Computed values

compound & space group & theory & result \\
\hline
Co$_{3}$Ca$_{2}$O$_{8}$ & P-1 & r²SCAN+U shifted to the HSE06 gap & calculated energy difference ΔE (absorption onset minus band gap) 0.13 eV; lowest photon energy with direct absorption coefficient α$_{dir}$ ≥ 10 μm⁻¹ 2.91 eV; α$_{dir}$(589 nm) 0.00 per μm; limiting efficiency of a 0.5-micrometre-thick solar cell based on the direct absorption spectrum 7.5 % \\
NpY$_{3}$Li$_{4}$Te$_{8}$ & R-3m & r²SCAN+rVV10 shifted to the HSE06 gap & calculated energy difference ΔE (absorption onset minus band gap) 0.33 eV; lowest photon energy with direct absorption coefficient α$_{dir}$ ≥ 10 μm⁻¹ 2.48 eV; α$_{dir}$(589 nm) 6.5 per μm; limiting efficiency of a 0.5-micrometre-thick solar cell based on the direct absorption spectrum 25.7 % \\
V$_{2}$P$_{3}$O$_{12}$ & P2$_{1}$/c & r²SCAN+U shifted to the HSE06 gap & calculated energy difference ΔE (absorption onset minus band gap) 0.05 eV; lowest photon energy with direct absorption coefficient α$_{dir}$ ≥ 10 μm⁻¹ 2.30 eV; α$_{dir}$(589 nm) 3.0 per μm; limiting efficiency of a 0.5-micrometre-thick solar cell based on the direct absorption spectrum 20.9 % \\
BiLa$_{3}$Se$_{6}$ & Cmc2$_{1}$ & r²SCAN shifted to the HSE06 gap + SOC & calculated energy difference ΔE (absorption onset minus band gap) 0.01 eV; lowest photon energy with direct absorption coefficient α$_{dir}$ ≥ 10 μm⁻¹ 1.92 eV; α$_{dir}$(589 nm) 14 per μm; limiting efficiency of a 0.5-micrometre-thick solar cell based on the direct absorption spectrum 27.6 % \\
AgKRb$_{2}$O & P4/mmm & r²SCAN+rVV10 shifted to the HSE06 gap & calculated energy difference ΔE (absorption onset minus band gap) 0.10 eV; lowest photon energy with direct absorption coefficient α$_{dir}$ ≥ 10 μm⁻¹ 2.62 eV; α$_{dir}$(589 nm) 8.8 per μm; limiting efficiency of a 0.5-micrometre-thick solar cell based on the direct absorption spectrum 29.6 % \\
RhNiSe$_{6}$ & P-1 & r²SCAN shifted to the HSE06 gap & calculated energy difference ΔE (absorption onset minus band gap) 0.02 eV; lowest photon energy with direct absorption coefficient α$_{dir}$ ≥ 10 μm⁻¹ 1.17 eV; α$_{dir}$(589 nm) 22 per μm; limiting efficiency of a 0.5-micrometre-thick solar cell based on the direct absorption spectrum 32.9 % \\
AgSrPoF & P4/nmm & r²SCAN shifted to the HSE06 gap & calculated energy difference ΔE (absorption onset minus band gap) 0.04 eV; lowest photon energy with direct absorption coefficient α$_{dir}$ ≥ 10 μm⁻¹ 2.55 eV; α$_{dir}$(589 nm) 6.5 per μm; limiting efficiency of a 0.5-micrometre-thick solar cell based on the direct absorption spectrum 31.1 % \\
SnSr$_{2}$S$_{5}$ & P2$_{1}$2$_{1}$2 & r²SCAN shifted to the HSE06 gap & calculated energy difference ΔE (absorption onset minus band gap) 0.44 eV; lowest photon energy with direct absorption coefficient α$_{dir}$ ≥ 10 μm⁻¹ 3.15 eV; α$_{dir}$(589 nm) 0.00 per μm; limiting efficiency of a 0.5-micrometre-thick solar cell based on the direct absorption spectrum 8.3 % \\
In$_{3}$PTe$_{3}$ & Pmn2$_{1}$ & r²SCAN+rVV10 shifted to the HSE06 gap & calculated energy difference ΔE (absorption onset minus band gap) 0.77 eV; lowest photon energy with direct absorption coefficient α$_{dir}$ ≥ 10 μm⁻¹ 2.14 eV; α$_{dir}$(589 nm) 9.2 per μm; limiting efficiency of a 0.5-micrometre-thick solar cell based on the direct absorption spectrum 12.9 % \\
Nb$_{3}$TeICl$_{6}$ & P3m1 & r²SCAN+rVV10 shifted to the HSE06 gap & calculated energy difference ΔE (absorption onset minus band gap) 0.00 eV; lowest photon energy with direct absorption coefficient α$_{dir}$ ≥ 10 μm⁻¹ 1.92 eV; α$_{dir}$(589 nm) 4.1 per μm; limiting efficiency of a 0.5-micrometre-thick solar cell based on the direct absorption spectrum 27.9 % \\
Li2Sc2HfS6 & C2/m & r²SCAN shifted to the HSE06 gap & calculated energy difference ΔE (absorption onset minus band gap) 0.96 eV; lowest photon energy with direct absorption coefficient α$_{dir}$ ≥ 10 μm⁻¹ 3.41 eV; α$_{dir}$(589 nm) 0.00 per μm; limiting efficiency of a 0.5-micrometre-thick solar cell based on the direct absorption spectrum 1.7 % \\
Cu2HfSeS2 & C2/m & r²SCAN shifted to the HSE06 gap & calculated energy difference ΔE (absorption onset minus band gap) 0.35 eV; lowest photon energy with direct absorption coefficient α$_{dir}$ ≥ 10 μm⁻¹ 2.48 eV; α$_{dir}$(589 nm) 6.1 per μm; limiting efficiency of a 0.5-micrometre-thick solar cell based on the direct absorption spectrum 20.1 % \\
SnMgBaAs$_{2}$ & Cmc2$_{1}$ & r²SCAN+rVV10 shifted to the HSE06 gap & calculated energy difference ΔE (absorption onset minus band gap) 0.38 eV; lowest photon energy with direct absorption coefficient α$_{dir}$ ≥ 10 μm⁻¹ 2.34 eV; α$_{dir}$(589 nm) 7.6 per μm; limiting efficiency of a 0.5-micrometre-thick solar cell based on the direct absorption spectrum 21.4 % \\
Cu$_{2}$AgPS$_{4}$ & Pmn2$_{1}$ & r²SCAN shifted to the HSE06 gap & calculated energy difference ΔE (absorption onset minus band gap) 0.25 eV; lowest photon energy with direct absorption coefficient α$_{dir}$ ≥ 10 μm⁻¹ 3.20 eV; α$_{dir}$(589 nm) 0.00 per μm; limiting efficiency of a 0.5-micrometre-thick solar cell based on the direct absorption spectrum 8.3 % \\
β-VSr$_{2}$O$_{4}$ & - & r²SCAN+U shifted to the HSE06 gap & calculated energy difference ΔE (absorption onset minus band gap) 0.20 eV; lowest photon energy with direct absorption coefficient α$_{dir}$ ≥ 10 μm⁻¹ 5.62 eV; α$_{dir}$(589 nm) 0.00 per μm; limiting efficiency of a 0.5-micrometre-thick solar cell based on the direct absorption spectrum 4.7 % \\
Fe$_{5}$Mn$_{3}$O$_{12}$ & P1 & r²SCAN+U shifted to the HSE06 gap & calculated energy difference ΔE (absorption onset minus band gap) 0.02 eV; lowest photon energy with direct absorption coefficient α$_{dir}$ ≥ 10 μm⁻¹ 3.18 eV; α$_{dir}$(589 nm) 0.00 per μm; limiting efficiency of a 0.5-micrometre-thick solar cell based on the direct absorption spectrum 17.4 % \\
CaSr$_{2}$Te$_{3}$ & P-3m1 & r²SCAN+rVV10 shifted to the HSE06 gap & calculated energy difference ΔE (absorption onset minus band gap) 0.94 eV; lowest photon energy with direct absorption coefficient α$_{dir}$ ≥ 10 μm⁻¹ 3.40 eV; α$_{dir}$(589 nm) 0.00 per μm; limiting efficiency of a 0.5-micrometre-thick solar cell based on the direct absorption spectrum 1.5 % \\
babingtonite (Ca$_{2}$Fe$_{2}$Si$_{5}$O$_{15}$H) & - & r²SCAN+U shifted to the HSE06 gap & calculated energy difference ΔE (absorption onset minus band gap) 0.01 eV; lowest photon energy with direct absorption coefficient α$_{dir}$ ≥ 10 μm⁻¹ 4.85 eV; α$_{dir}$(589 nm) 0.00 per μm; limiting efficiency of a 0.5-micrometre-thick solar cell based on the direct absorption spectrum 5.7 % \\
Co$_{4}$TeO$_{8}$ & P-1 & r²SCAN+U shifted to the HSE06 gap & calculated energy difference ΔE (absorption onset minus band gap) 0.16 eV; lowest photon energy with direct absorption coefficient α$_{dir}$ ≥ 10 μm⁻¹ 2.60 eV; α$_{dir}$(589 nm) 0.00 per μm; limiting efficiency of a 0.5-micrometre-thick solar cell based on the direct absorption spectrum 13.2 % \\
GdAsTe & Pnma & r²SCAN+rVV10 shifted to the HSE06 gap & calculated energy difference ΔE (absorption onset minus band gap) 0.08 eV; lowest photon energy with direct absorption coefficient α$_{dir}$ ≥ 10 μm⁻¹ 1.48 eV; α$_{dir}$(589 nm) 29 per μm; limiting efficiency of a 0.5-micrometre-thick solar cell based on the direct absorption spectrum 14.7 % \\
Al$_{2}$MgTeS$_{6}$ & C2/c & r²SCAN shifted to the HSE06 gap & calculated energy difference ΔE (absorption onset minus band gap) 0.13 eV; lowest photon energy with direct absorption coefficient α$_{dir}$ ≥ 10 μm⁻¹ 2.78 eV; α$_{dir}$(589 nm) 0.00 per μm; limiting efficiency of a 0.5-micrometre-thick solar cell based on the direct absorption spectrum 12.1 % \\
V$_{2}$O$_{3}$F & Amm2 & r²SCAN+U shifted to the HSE06 gap & calculated energy difference ΔE (absorption onset minus band gap) 0.07 eV; lowest photon energy with direct absorption coefficient α$_{dir}$ ≥ 10 μm⁻¹ 2.20 eV; α$_{dir}$(589 nm) 2.9 per μm; limiting efficiency of a 0.5-micrometre-thick solar cell based on the direct absorption spectrum 20.5 % \\
Mn$_{2}$CuCs$_{3}$Cl$_{9}$ & C2/m & r²SCAN+U+rVV10 shifted to the HSE06 gap & calculated energy difference ΔE (absorption onset minus band gap) 0.00 eV; lowest photon energy with direct absorption coefficient α$_{dir}$ ≥ 10 μm⁻¹ 2.04 eV; limiting efficiency of a 0.5-micrometre-thick solar cell based on the direct absorption spectrum 31.1 % \\
MoAg$_{2}$TlBr$_{8}$ & P-1 & r²SCAN+U+rVV10 shifted to the HSE06 gap & calculated energy difference ΔE (absorption onset minus band gap) 0.21 eV; lowest photon energy with direct absorption coefficient α$_{dir}$ ≥ 10 μm⁻¹ 3.09 eV; α$_{dir}$(589 nm) 3.4 per μm; limiting efficiency of a 0.5-micrometre-thick solar cell based on the direct absorption spectrum 22.9 % \\
Na2Ag2PaTe4 & C2/m & r²SCAN+rVV10 shifted to the HSE06 gap & calculated energy difference ΔE (absorption onset minus band gap) 0.74 eV; lowest photon energy with direct absorption coefficient α$_{dir}$ ≥ 10 μm⁻¹ 2.44 eV; α$_{dir}$(589 nm) 2.7 per μm; limiting efficiency of a 0.5-micrometre-thick solar cell based on the direct absorption spectrum 18.3 % \\
GaCdSbS & R3m & r²SCAN+rVV10 shifted to the HSE06 gap & calculated energy difference ΔE (absorption onset minus band gap) 0.79 eV; lowest photon energy with direct absorption coefficient α$_{dir}$ ≥ 10 μm⁻¹ 2.56 eV; α$_{dir}$(589 nm) 7.6 per μm; limiting efficiency of a 0.5-micrometre-thick solar cell based on the direct absorption spectrum 20.6 % \\
chalcopyrite CdGeAs2 & I-42d & r²SCAN+rVV10 shifted to the HSE06 gap & calculated energy difference ΔE (absorption onset minus band gap) 0.24 eV; lowest photon energy with direct absorption coefficient α$_{dir}$ ≥ 10 μm⁻¹ 1.89 eV; α$_{dir}$(589 nm) 29 per μm; limiting efficiency of a 0.5-micrometre-thick solar cell based on the direct absorption spectrum 14.1 % \\
Ta$_{2}$FeBa$_{3}$O$_{9}$ & C2/m & r²SCAN+U shifted to the HSE06 gap & calculated energy difference ΔE (absorption onset minus band gap) 0.47 eV; lowest photon energy with direct absorption coefficient α$_{dir}$ ≥ 10 μm⁻¹ 5.04 eV; α$_{dir}$(589 nm) 0.00 per μm; limiting efficiency of a 0.5-micrometre-thick solar cell based on the direct absorption spectrum 5.2 % \\
La3BiS6 & R-3 & r²SCAN shifted to the HSE06 gap + SOC & calculated energy difference ΔE (absorption onset minus band gap) 0.19 eV; lowest photon energy with direct absorption coefficient α$_{dir}$ ≥ 10 μm⁻¹ 2.93 eV; α$_{dir}$(589 nm) 0.00 per μm; limiting efficiency of a 0.5-micrometre-thick solar cell based on the direct absorption spectrum 9.5 % \\
C16H6N4O4 & P21 & r²SCAN+rVV10 shifted to the HSE06 gap & calculated energy difference ΔE (absorption onset minus band gap) 0.15 eV; lowest photon energy with direct absorption coefficient α$_{dir}$ ≥ 10 μm⁻¹ 2.25 eV; limiting efficiency of a 0.5-micrometre-thick solar cell based on the direct absorption spectrum 14.3 % \\
PuCdLi$_{2}$Cl$_{8}$ & P2/m & r²SCAN+rVV10 shifted to the HSE06 gap & calculated energy difference ΔE (absorption onset minus band gap) 0.13 eV; lowest photon energy with direct absorption coefficient α$_{dir}$ ≥ 10 μm⁻¹ 4.39 eV; α$_{dir}$(589 nm) 0.00 per μm; limiting efficiency of a 0.5-micrometre-thick solar cell based on the direct absorption spectrum 15.5 % \\
Nb$_{3}$TeI$_{7}$ & P3m1 & r²SCAN+rVV10 shifted to the HSE06 gap & calculated energy difference ΔE (absorption onset minus band gap) 0.10 eV; lowest photon energy with direct absorption coefficient α$_{dir}$ ≥ 10 μm⁻¹ 1.74 eV; α$_{dir}$(589 nm) 17 per μm; limiting efficiency of a 0.5-micrometre-thick solar cell based on the direct absorption spectrum 30.5 % \\